First-principles data

[r²SCAN] In3GaSb2As2 (space group P-4m2) (remark: doubtful): single-crystal elastic constant C44 = 33.04 GPa, isotropic Poisson ratio (VRH) = 0.307, empirical-model Hv = 3.459 GPa, longitudinal wave velocity of the polycrystalline aggregate = 3.854 km/s, S-wave velocity of the polycrystalline material = 2.033 km/s, Debye temperature ΘD from the average sound velocity = 217.2 K